{"compound": "Ca2ZnNi2", "space_group": "Immm", "system": "(100)-plane biaxial strain: +1.6%", "method": "PBEsol", "softest optical mode frequency at q = 0 (negative if unstable) [cm-1]": 119.0}
{"compound": "ordered Ga0.8Al0.2Sb0.8As0.2", "space_group": "I-4m2", "method": "HSE06", "softest optical mode frequency at q = 0 (negative if unstable) [cm-1]": 49.13}
{"compound": "In2GaSb3", "space_group": "P3m1", "method": "PET-OMat-S (machine-learned potential)", "softest optical mode frequency at q = 0 (negative if unstable) [cm-1]": 24.96, "average lattice thermal conductivity at 300 K [W/m-K]": 8.326, "300 K lattice thermal conductivity (LTC) transverse to the c axis [W/m-K]": 8.460, "c-axis κ_lat at 300 K [W/m-K]": 8.058, "isotropic average of the lattice thermal conductivity tensor at 300 K in the absence of isotopic disorder [W/m-K]": 8.375}
{"compound": "Mg6Hf2ZrIn3", "space_group": "C2/m", "system": "at 8 GPa", "method": "MACE-MPA-0 (machine-learned potential)", "softest optical mode frequency at q = 0 (negative if unstable) [cm-1]": 76.38}
{"compound": "ordered Zr1.5Ti0.5BiSb", "space_group": "P3m1", "method": "PET-OMat-S (machine-learned potential)", "softest optical mode frequency at q = 0 (negative if unstable) [cm-1]": 64.13}
{"compound": "BaMgAuGa2", "space_group": "Imm2", "method": "PBEsol", "softest optical mode frequency at q = 0 (negative if unstable) [cm-1]": 65.33, "λ": 0.437, "mean free path l_e of conduction electrons at 300 K [nm]": 6.447}
{"compound": "tetragonal YC2", "space_group": "I4/mmm", "method": "PET-OMat-S (machine-learned potential)", "softest optical mode frequency at q = 0 (negative if unstable) [cm-1]": 315.8}
{"compound": "3R-AgInO2", "system": "ε_[1-100] = +2.4%, uniaxial", "method": "HSEsol", "softest optical mode frequency at q = 0 (negative if unstable) [cm-1]": 84.91}